[r2SCAN meta-GGA] SrCu₂As₂ (No. 139): planar-surface α_s = 52 %, localised surface plasmon Q factor (−ε_1/ε_2) for 633 nm light = 0.10, reflectance at 633 nm = 42 %, VLT of a 10 nm film = 47 %
[r2SCAN meta-GGA] LiMg2Pt (Fm-3m): planar-surface α_s = 24 %, localised surface plasmon Q factor (−ε_1/ε_2) for 633 nm light = 1.90, reflectance at 633 nm = 79 %, visible light transmission (VLT) at 10 nm film thickness = 42 %, ΔR between polarizations at 633 nm = 0 points, intermediate principal plasma energy normalized to the largest = 1
[r²SCAN+rVV10] ScCuGe (No. 189): planar-surface α_s = 50 %, localised surface plasmon Q factor (−ε_1/ε_2) for 1550 nm light = 0.00, reflectance at 1550 nm = 53 %, ΔR between polarizations at 1550 nm = 6 points
[r²SCAN+rVV10] NiAs-type PtBi (P63/mmc): planar-surface α_s = 29 %